Simulation summary

Q: What does r2SCAN meta-GGA give for Fe6CoSi (space group R-3m)?
A: The density is 7.64 g/cm³, the energy above competing phases is 22 meV/atom, the cohesive energy is 4.83 eV/atom and the states at Fermi level is 0.48 per eV per atom.

Task: estimate the r2SCAN meta-GGA result for NdFe2Ge2 (space group I4/mmm).
Answer: bulk modulus 107 GPa